First-principles data

formula & symmetry & system & theory & remark & result \\
\hline
GaP & - & point defect Re$_{\mathrm{Ga}}$, charge 0, atom: Ga with 4 P at 2.36 to 2.38 Å, 3.9 Å from the defect & r2SCAN ΔSCF & such values missed their lab check, which had only other elements; one k-point can split like atoms by about 0.3 eV & E$_{B}$(Ga 2p) − E$_{B}$(Ga 2p, perfect crystal) -0.12 eV; initial-state term of ΔE$_{B}$(Ga 2p) (defective minus perfect crystal) -0.04 eV; final-state term of the Ga 2p CLS (referenced to the defect-free bulk) -0.08 eV \\
amorphous InGaO_x (In/Ga = 1/2) & - & O atom (bonded to 3 Ga; 3.84 Å from the defect) at interstitial H (charge -1; as H on metal; nearest metals Ga at 1.6 Å, In at 1.9 Å, Ga at 2.9 Å, Ga at 3.3 Å and In at 3.6 Å) & r²SCAN & not checked against measurements; a learned potential made the glass; usually not the lowest form at this charge; without the cell's charged background, about 0.2 eV higher per unit of positive charge; with the core hole its sign may differ & initial-state O 1s core-level binding energy shift relative to the O average in the defect-free film 0.01 eV; ΔE$_{B}$(O 1s, initial state) with respect to the same site in the defect-free cell -0.03 eV \\
the reaction H2* → 2 H* on Si-terminated NiSi2(111) precovered with 15.6 Si per nm² & - & 1.15 nm² cell & rev-vdW-DF2 & this method missed its lab check on clean surfaces' barriers & transition-state energy relative to the adsorbed reactant 0.96 eV; reverse activation energy relative to the separately adsorbed products 1.21 eV; apparent activation energy relative to the gas-phase reactant 0.92 eV; TS energy shift, covered minus clean surface, gas-referenced 0.17 eV \\
amorphous indium gallium zinc oxide with an atomic ratio of In:Ga:Zn = 3:1:1 & - & O atom (bonded to 2 In and 1 Ga at 1.79 to 2.08 Å), melt-quench model no. 8, without defects & LAK on r2SCAN geometries & such values missed their lab check; a learned potential made the glass & ¹⁷O quadrupole coupling C_Q (eQV_zz/h) 4.46 MHz \\
MoF$_{3}$* → MoF$_{2}$* + F* on the Si-terminated (10-11) surface of hexagonal MoSi$_{2}$ & - & - & rev-vdW-DF2 & the saddle has no imaginary mode on a rigid slab; the path may not begin at the reactant's pose & net adsorbate charge at the transition state from Bader analysis -1.40 e \\
ferroelectric t-PbZr$_{0.5}$Ti$_{0.5}$O$_{3}$(001) (P4mm) between (001)-oriented palladium plates with no voltage across them & - & 16 cation planes thick, ending in (Zr,Ti)O2 below and PbO above, ordered alloy, fcc Pd strained to fit the film, single domain, at the top electrode & RPBE on r2SCAN+rVV10 geometries & the same calculation in r2SCAN+rVV10 missed its lab check; sensitive to the k-mesh; sensitive to spin; an interface reacted; includes any change in the interface's bonding & change in electron Schottky barrier height on polarization reversal (P away from minus toward the electrode) -0.24 eV \\
gaseous LaCl2(NiPr2)⁺ & - & doublet, cation of: dichloro(diisopropylamido)lanthanum & ωB97X-D3(BJ) & - & vibrational zero-point energy 5.353 eV \\
CH$_{3}$CHNCH$_{3}$* → CH$_{3}$CNCH$_{3}$* + H* step on a η2-CuAl(001) slab with Al/Cu termination, Miller indices referred to axes b < c < a & - & - & rev-vdW-DF2 & not checked against measurements & energy of reaction with all species adsorbed separately 0.15 eV \\
antipolar o-ZrO$_{2}$ (Pbca) with 6.25% Ga cation substitution compensated by 1.56% vacancies on the O sublattice & - & lattice-matched to the polar phase's (001) plane under 0% biaxial strain, own minimum-energy orientation, cation disorder from a single Zr$_{30}$Ga$_{2}$O$_{63}$ SQS & r2SCAN+rVV10 & - & CN_eff(Ga) 5.1; average bond distance of Ga to its bonded neighbors 1.987 Å; CN_eff(Zr) 6.7; average bond distance of Zr to its bonded neighbors 2.144 Å; CN_eff(O) 3.4; average bond distance of O to its bonded neighbors 2.132 Å \\
amorphous Ga2O3 & - & Ga atom (bonded to 5 O; 3.89 Å from the defect) at interstitial H (charge -1; as H on metal; nearest metals Ga at 1.6 Å, Ga at 2.0 Å, Ga at 3.1 Å, Ga at 3.6 Å and Ga at 3.6 Å) & HSE06 on r2SCAN geometries & such values missed their lab check; a learned potential made the glass; usually not the lowest form at this charge & C_Q(⁷¹Ga) -30.6 MHz \\
InP & F-43m & Si on P's site at the In core of the Lomer edge dislocation, Burgers vector 1/2⟨110⟩, line along ⟨110⟩, glide plane (001), core structure: 5/7 ring, one defect per 16.7 Å of line & HSE06 on r2SCAN geometries & not checked against measurements; includes the potential of a charged line, which depends on the cell; the crystal between the cell's cores is strongly sheared & (+1/-1) transition level above the bulk valence band maximum for the defect at the dislocation core 0.77 eV \\
N dangling bond (backed by three Ga) near the interface of SiO$_{2}$ on the polar faces of Al$_{0.25}$Ga$_{0.75}$N & - & 1.0 Å into the Al0.25Ga0.75N from interface 2, the N face, (000-1), of Al0.25Ga0.75N against SiO2, total charge 0, reaction: N-H + H′2 → N-H′ + HH′ & RPBE & one path at one site in one model; not checked against measurements & ΔE$_{IS}$ relative to a lone neutral passivated DB and H$_{2}$ gas 0.11 eV; E$_{TS}$ − [E(neutral passivated site) + E(H$_{2}$, gas)] 3.63 eV; E$_{FS}$ relative to isolated neutral passivated site + H$_{2}$(g) 0.11 eV \\
reaction CH$_{3}$CH$_{2}$I* → CH$_{3}$CHI* + H* on Ru(0001) precovered with 1.3 DMPD per nm² & - & 1.59 nm² cell, dmpd: 2,4-dimethylpentadienyl & RPBE//rev-vdW-DF2 & not checked against measurements & energy of reaction with all species adsorbed separately 0.38 eV \\
Si(100)-(2×1), with one H on each dimer atom & - & band of the C-C stretch of CH2 bonded to C and Si (mixed with the rock of CH3 bonded to C; C-C stretch of CH3 bonded to C; one mode per cell) at the reacting site after the step Si-H* + Si(nPr)(OMe)3 → Si-Si(nPr)(OMe)2* + MeOH, 1.2 nm² cell & GGA-PBEsol & not checked against measurements; the product may have lower forms; rough, from few k-points & infrared band strength per cell, summed over the two in-plane axes 1.5 km/mol \\
CuAu-ordered GaAlAs2 & P-4m2 & Br on As's site, an ordered alloy & r2SCAN with HSE06 band edges & a charge may not be stable & zero-phonon line energy E$_{ZPL}$ for capture of a hole by the defect with charge +1 1.40 eV; relaxation energy for hole capture in charge state +1 0.51 eV; mean phonon energy ħω for hole capture at q = +1 20 meV; S (Huang–Rhys, lower bound) for h⁺ capture at q = +1 25.4; classical NMP hole-capture barrier (initial charge state +1) 0.39 eV; emission FWHM at room temperature for hole capture in charge state +1 0.39 eV \\
hexagonal CMo & P-6m2 & K diffusion via vacancies, substitutional on the Mo site, paired with V_Mo & r²SCAN & - & Bader charge of K in the lowest-energy configuration 0.63 e; local magnetic moment on K in the most stable configuration 0 Bohr magnetons; defect relaxation volume in the ground state 5.8 Å3; shortest K-C distance in the lowest-energy state 2.41 Å; shortest K-Mo distance in the lowest-energy state 2.96 Å \\
amorphous SiO2 with 4.1 OH per nm² & - & O atom (in BHO; bonded to H and B; accepting an H bond from O, donating an H bond to O) of the adsorbed product of the step O-H* + O-B(OH)2* → (O)2B(OH)* + H2O (earlier: BCl3 binds at O-H and loses Cl as HCl, then H2O replaces the grafted group's Cl with OH, releasing HCl (twice)), coverage 0.69 per nm² & HSE06 ΔSCF on r2SCAN+rVV10 geometries & its lab check passed, but had no case like this; one small patch, and a learned potential made the glass; the surface is metastable, as it has a lower form; the product may have lower forms & BE(O 1s) relative to E$_{vac}$ of the surface prior to adsorption (single-line experimental calibration) 538.86 eV; O 1s chemical shift referenced to the substrate's own O 1s line 0.69 eV \\
sapphire (Al$_{2}$O$_{3}$) & - & point defect Au$_{\mathrm{Al}}$, charge -1, spin 1/2, about C1 symmetry, nucleus: O with 3 Al at 1.77 to 1.88 Å and 1 Au at 2.15 Å, 2.15 Å from the atom with the most spin & r2SCAN on HSE06 geometries & - & nuclear quadrupole coupling constant of ¹⁷O 1.98 MHz; spin density integrated over the atom's Voronoi cell -0.006 electrons \\
bixbyite In$_{2}$O$_{3}$ & - & Sn$_{\mathrm{In}}$-N$_{\mathrm{O}}$ pair, charge +1, spin 1/2, on the In site with 6 O at a mean 2.18 Å, about C1 symmetry, nucleus: In with 5 O at 2.09 to 2.24 Å and 1 N at 2.51 Å, 2.51 Å from the atom with the most spin & HSE & the isotropic part lacks core polarization & ¹¹⁵In HFC tensor principal value closest to zero -183 MHz; indium-115 hyperfine tensor eigenvalue with the second-largest absolute value -221 MHz; A(¹¹⁵In) principal value (largest in magnitude) -223 MHz \\
amorphous indium gallium zinc oxide with an atomic ratio of In:Ga:Zn = 2:1:1 & - & O atom (bonded to 3 In and 1 Ga; 3.81 Å from the defect) at an O vacancy (charge 0; the missing O was bonded to 1 In and 2 Ga; nearest metals In at 1.6 Å, Ga at 1.7 Å, Ga at 2.2 Å, Zn at 3.4 Å and Zn at 3.5 Å) & LAK on r2SCAN geometries & such values missed their lab check; a learned potential made the glass & ¹⁷O quadrupole coupling C_Q (eQV_zz/h) 2.64 MHz \\
amorphous InZnO_x (In/Zn = 1/1) & - & O atom (bonded to 3 In; to 4 In without the defect; 3.28 Å from the defect) at an O vacancy (charge +2; the missing O was bonded to 4 In; nearest metals In at 2.3 Å, In at 2.5 Å, In at 2.7 Å, In at 2.8 Å and Zn at 3.1 Å) & LAK on r2SCAN geometries & such values missed their lab check; a learned potential made the glass; includes a lasting rearrangement of the glass & ¹⁷O quadrupole coupling C_Q (eQV_zz/h) 4.97 MHz \\
wurtzite BeO & P6$_{3}$mc & point defect Re$_{\mathrm{Be}}$ & r2SCAN with HSE06 band edges & - & zero-phonon line energy E$_{ZPL}$ for capture of a hole by the defect with charge 0 5.36 eV; relaxation energy for hole capture in charge state 0 1.20 eV; mean phonon energy ħω for hole capture at q = 0 98 meV; S (Huang–Rhys, lower bound) for h⁺ capture at q = 0 12.2; classical NMP hole-capture barrier (initial charge state 0) 3.59 eV; emission FWHM at room temperature for hole capture in charge state 0 0.83 eV \\
amorphous indium gallium zinc oxide with an atomic ratio of In:Ga:Zn = 5:1:3 & - & O atom (bonded to 2 In and 1 Ga; 2.61 Å from the defect) at an O vacancy holding one H (charge -1; as H on metal; the missing O was bonded to 4 In; nearest metals In at 1.8 Å, In at 1.9 Å, In at 2.1 Å, In at 2.8 Å and Ga at 3.7 Å) & LAK on r2SCAN geometries & such values missed their lab check; a learned potential made the glass; it may ionize in a larger cell; metals trap two of the electrons, and in HSE06 such forms are almost never as stable as charge +1 & ¹⁷O quadrupole coupling C_Q (eQV_zz/h) 5.47 MHz \\
CO* on Al-terminated NiAl(100) & - & - & RPBE//rev-vdW-DF2 & the same calculation in rev-vdW-DF2 missed its lab check on binding energies & ΔG$_{ads}$ (harmonic approximation, 200 °C, 10 Pa) 0.13 eV; ΔG$_{ads}$ (harmonic approximation, 300 °C, 10 Pa) 0.39 eV; ΔG$_{ads}$ (harmonic approximation, 400 °C, 10 Pa) 0.65 eV \\
amorphous indium gallium zinc oxide with an atomic ratio of In:Ga:Zn = 5:1:6 & - & Zn atom (bonded to 4 O at 1.96 to 2.03 Å), melt-quench model no. 5, without defects & LAK on r2SCAN geometries & such values missed their lab check; a learned potential made the glass & C_Q(⁶⁷Zn) 16.3 MHz \\
vacuum-separated HfO$_{2}$ (001) slab containing 6 cation planes and constructed from the non-centrosymmetric orthorhombic structure (space group Pca2_1) & - & bulk polarization along c, both surfaces with 1 HF adsorbed apiece per 26 Å² cell, surface polarity assigned as cleaved & r2SCAN+rVV10 & not checked against measurements; the film left that phase as it relaxed, and what it became depends on the search; sensitive to the arrangement of H & E$_{vac}$(P+ face) − E$_{vac}$(P− face) -0.25 eV \\
zircon (O$_{4}$SiZr) & - & H$_{\mathrm{i}}$-La$_{\mathrm{Zr}}$ pair, spin-1 center in the +2 charge state, symmetry close to C1 & DD-PBE0 on HSE06 geometries & the defect's images may have set the spin's place & summed spin population Σρ(H) 0.00 electrons; summed spin population Σρ(La) 0.01 electrons; summed spin population Σρ(O) 2.06 electrons; summed spin population Σρ(Si) -0.03 electrons; summed spin population Σρ(Zr) -0.04 electrons \\
cubic CdMg$_{3}$Te$_{4}$ & P-43m & point defect Pt$_{\mathrm{i}}$, chemically ordered alloy & DD-RSH-CAM & a lower state may be missing; spin-orbit coupling matters here, and is left out; less sure for a partly filled d or f shell; a charge may not be stable; this method missed its lab check & E(+/2+) - E$_{VBM}$ 0.20 eV; E$_{CBM}$ - E(+/2+) 3.15 eV; E(-/0) - E$_{VBM}$ 3.24 eV; E$_{CBM}$ - E(-/0) 0.11 eV; E(2-/-) - E$_{VBM}$ 3.34 eV; E$_{CBM}$ - E(2-/-) 0.02 eV \\
Ni solute at a Σ7 (111) twist boundary in fcc Cu & - & area per solute atom of 1.16 nm² & RPBE & the same calculation in r2SCAN missed its lab check & E$_{seg}$ at the most favorable segregation site, relative to a substitutional site in bulk Cu (negative if bound) 0.01 eV \\
amorphous InGaZnO4 & - & O atom (bonded to 2 In, 1 Ga and 1 Zn; 3.03 Å from the defect) at an O vacancy (charge +2; the missing O was bonded to 2 Ga and 1 Zn; nearest metals Zn at 2.1 Å, Ga at 2.4 Å, Zn at 2.9 Å, Ga at 2.9 Å and In at 3.1 Å) & LAK on r2SCAN geometries & such values missed their lab check; a learned potential made the glass & ¹⁷O quadrupole coupling C_Q (eQV_zz/h) -2.55 MHz \\
LaF3(0001) & - & ligand transfer F* + Al(CH3)3 → CH3* + AlF(CH3)2, which hands CH3 to a top La atom (originally bonded to 9 F; already with 2 CH3 in place of as many F), 1.33 nm² cell & ωB97M-V//r2SCAN+rVV10 & r2SCAN+rVV10 missed its lab check on barriers; a higher saddle may lie on the way; the barrier may be largely the molecule's release from another site; the ligand ends on another atom & overall barrier including desorption (largest rise from any state to a later one) 2.41 eV \\
8-formula-unit perovskite CaTiO$_{3}$ supercell with 1 K for Ca and 1 Nb for Ti & - & one special quasirandom structure, stress-free & GGA-PBEsol & not checked against measurements; the perovskite cell's tilts and polarity may come from its cation order & total energy minus the combined energy of 0.875 CaTiO$_{3}$ and 0.125 KNbO$_{3}$, each in the perovskite structure 81.5 meV per formula unit \\